Computed values

Calculations on CaIr4Zn8 [I4/mmm] with DFT-r2SCAN yield a shear modulus G of 61.9 GPa, a Young's modulus (Y) of 161 GPa, a Poisson's ratio of 0.30, a crystal density of 10.9 g cm⁻³, an inverse volume compressibility of 132 GPa and a universal anisotropy factor AU of 1.4.

With r2SCAN+rVV10, we obtain for K2Ag2HfTe4 [C222] an E(VB) − E(VB−1) of 0.67 eV.